With MS1, we obtain for TiCo2In (Fm-3m, No. 225) (remark: doubtful) a computed band gap of 0.00 eV.
With r²SCAN, we obtain for ZrAg5O3 (P31m) a computed band gap of 0.00 eV.